Compound, Space group, Method, Result
NiFe2Co, P-6m2, MEAM (force field), bulk modulus 194 GPa
Ba2MnTcO6, I4/mmm, r2SCAN, net moment 0.0 μB per atom